DFT results

[HISS] Ga dangling bond (backed by two As and one O) with Si in place of the Ga near the interface of Al2O3 on Ga-terminated GaAs(001), 0.5 Å deep in GaAs, measured from interface 2, its cation-terminated (001) bottom face adjoining Al2O3 (remark: one site in one model; the same calculation in HSE06 missed its lab check): Fermi level position above the GaAs VBM where the stable charge state changes between +1 and 0 = 0.51 eV